DFT results

Formula & Symmetry & Method & Mean interband ε2 from 800 to 2500 nm \\
\hline
monoclinic Co$_{2}$Hf$_{3}$Zr$_{4}$ & C2/m, monoclinic & DFT (r2SCAN) & 44 \\